Task: estimate the B3LYP-D4/C-PCM result for the Si(OSiH₃)₂(CH₃)-OSiH₃ cluster (model of a low-k organosilicate) at the intermediate of aqueous Si-O bond cleavage by the H₂F₃⁻ anion (3 further explicit waters, etchant at 1 mol/L, associative path; at this point: adduct).
Answer: angle between the new bond and the bond to the leaving group 87 degrees